With r²SCAN, we obtain for ZrTiCo2 (Cmcm) an average QTAIM atomic volume of Zr of 13.8 Å^3, an average QTAIM atomic volume of Ti of 10.6 Å^3 and an average QTAIM atomic volume of Co of 17.8 Å^3. With r²SCAN, we obtain for SrCaAu2In4 (Amm2) an interband imaginary permittivity ε″ at 0.5 eV of 36, an interband imaginary permittivity ε″ at 0.75 eV of 41, an interband imaginary permittivity ε″ at 1 eV of 34, an interband imaginary permittivity ε″ at 1.25 eV of 28, an interband imaginary permittivity ε″ at 1.5 eV of 25 and an interband imaginary permittivity ε″ at 2 eV of 20. Calculations on CaYNi2 (R3m) with r2SCAN+rVV10 yield a plasma frequency of 3.17 eV, an RMS Fermi velocity of 4.23 ×10⁵ m/s, a product of resistivity and mean free path of 22.7 ×10⁻¹⁶ Ω m², an ω_p,min of 2.92 eV, a largest principal plasma frequency of 3.62 eV and a ρλ along the most favorable axis of 20.7 ×10⁻¹⁶ Ω m². With r²SCAN, we obtain for TiTa3Ru4 (Pmmm) a nearest-neighbour Ti–Ru distance of 2.65 Å and a nearest-neighbour Ta–Ru distance of 2.71 Å. Calculations on BaSrNiF6 (P-31c) with r2SCAN+U yield a modulus of rigidity (G) of 18.5 GPa, an elastic modulus of 50.1 GPa, a Poisson coefficient of 0.35, a mass per unit volume of 4.14 g/cm3, a bulk modulus of elasticity of 51.7 GPa and a universal elastic anisotropy (A_U) of 2.0. With r²SCAN, we obtain for Ca3Au2 (R-3) a nearest-neighbour Ca–Au distance of 3.00 Å. Experiment gives HgS (P3221) a band gap of 2.0 eV (red form). Calculations on cinnabar (mercury sulfide) (P3221) with GW (G0W0@r2SCAN) yield a calculated band gap E_g of 2.36 eV. With r²SCAN, we obtain for MgZrRuRh (P4mm) an interband imaginary permittivity ε″ at 3 eV of 16 and an interband imaginary permittivity ε″ at 5 eV of 12. Calculations on NbNi4Al (C2/m) with r²SCAN yield a Fermi-level DOS projected onto Nb 4d orbitals (per eV per Nb atom) of 1.00, a Fermi-level DOS projected onto Ni 3d orbitals (per eV per Ni atom) of 0.68 and a Fermi-level DOS projected onto Al 3p orbitals (per eV per Al atom) of 0.35. With r2SCAN+rVV10, we obtain for TlCuThTe3 (Cmcm) a nearest-neighbour Cu–Te distance of 2.64 Å, a nearest-neighbour Th–Te distance of 3.08 Å and a nearest-neighbour Tl–Te distance of 3.46 Å. Calculations on Ba3Pd2Au4 (C2/m) with r²SCAN yield a spectral reflectance R(λ) at 450 nm of 40 %, a spectral reflectance R(λ) at 550 nm of 37 %, a spectral reflectance R(λ) at 633 nm of 41 % and a spectral reflectance R(λ) at 650 nm of 41 %. With r²SCAN, we obtain for Ca4GaAl (F-43m) an average volume per atom of 30.8 Å³ per atom.